Calculated properties

monoclinic zirconium oxide, point defect N_{O}, q = -1, 4-fold coordinated O site, host O–Zr bond lengths 2.15–2.27 Å / r2SCAN meta-GGA (remark: such values missed their lab check) / initial-state O 1s core-level binding energy shift relative to the pristine crystal for an atom 2.6 Å from the defect center -0.29 eV / O 1s core-electron binding energy shift ΔCEBE referenced to defect-free bulk (initial-state model, mean of 3 atoms at a distance of 2.7 Å from the defect centre) -0.20 eV / initial-state O 1s core-level binding energy shift relative to the pristine crystal for an atom 2.8 Å from the defect center -0.20 eV / O 1s core-electron binding energy shift ΔCEBE referenced to defect-free bulk (initial-state model, mean of 3 atoms at a distance of 3.0 Å from the defect centre) -0.19 eV / initial-state O 1s core-level binding energy shift relative to the pristine crystal for an atom 3.3 Å from the defect center -0.21 eV / initial-state O 1s core-level binding energy shift relative to the pristine crystal for an atom 3.6 Å from the defect center -0.21 eV
PbCdNa₂ (F4̄3m), r2SCAN-optimized geometry / r²SCAN with spin–orbit coupling + Boltzmann transport with a constant relaxation time (remark: the same calculation in r2SCAN missed its lab check on Hall coefficients for a constant mean free path) / ordinary Hall coefficient R0 in the weak-field limit at 295 K (negative for electron-like carriers) -65.2 ×10⁻¹⁰ m³/C
the aqueous half-reaction [Pt(OH)5(H2O)]⁻ + 2 H⁺ + 2 e⁻ ⇌ [Pt(OH)3(H2O)]⁻ + 2 H2O / ωB97M-V/SMD//B3LYP-D4 with 12 explicit outer waters plus a DLPNO-CCSD(T) correction found without them (remark: the method's mean absolute error on like measurements is 0.09 V) / E°_red (vs. SHE) 0.82 V
Si vacancy on Ni/Si-terminated δ-Ni2Si(001), bulk-terminated, minimum-surface-energy termination / RPBE (remark: the same calculation in r2SCAN missed its lab check on pure metals' adatoms; its lowest form is Si vacancy plus Ni vacancy plus Ni adatom; a lower path may exist; a lower form of the defect may exist; may not be converged with the cell's size; this ideal face wouldn't be stable in equilibrium) / migration energy Em for motion across [010] 1.12 eV / saddle-point energy for hopping across [010], referenced to the unreconstructed defect 0.94 eV
indium(III) arsenide (InAs) (F4̄3m), Ca_In at the (110) APB, translated along the interface relative to the ideal geometry, total charge -1 / PBEsol on r²SCAN geometries (remark: not checked against measurements; the reference site may not be converged) / ΔE_seg (site adjacent to the fault plane, nearest position, negative = segregation favored) 0.631 eV / E_seg at the most stable site near the fault, negative for binding -0.135 eV
zirconium mononitride (ZrN) (Fm3̄m), point defect Cᵢ, most stable site, C takes a site of N and pushes that atom out, C next to 1 N, host N displaced off the lattice sites, C taken from CH4 with release of H2 / PBEsol on rescaled r²SCAN geometries (remark: not checked against measurements) / solution energy without ZPE correction 5.57 eV / solution energy including r2SCAN zero-point energy 5.03 eV
OH/NH-covered β-Si₃N₄(0001), with 6.0 OH nm⁻² and 6.0 NH nm⁻², (cyclopentadienyl)tris(dimethylamido)hafnium adsorbed, 1.50 nm² surface unit cell / transition-state theory on r²SCAN+rVV10 (remark: not checked against measurements; the slab has a lower form) / kB T² d ln k_des/dT for molecular desorption at 250 °C 0.64 eV / log10 of the prefactor of molecular desorption in s⁻¹ at 250 °C 19.0 / log10 k_des (k_des in s⁻¹) for desorption of the intact molecule at 150 °C 11.3 / log10 k_des (k_des in s⁻¹) for desorption of the intact molecule at 250 °C 12.8
surface reaction cyclo[C(CHCH₂)CHCHCHCH](ads) → cyclo[C(CCH₂)CHCHCHCH](ads) + H(ads) on IrAl(110) with mixed Al/Ir termination / rev-vdW-DF2 / transition-state C–H bond length for the bond being broken 1.63 Å / abs(ν_imag) at the TS, rigid slab 864 cm⁻¹ / net Bader charge of the adsorbate at the transition state -0.88 e / ZPE(TS) − ZPE(reactant state) -0.17 eV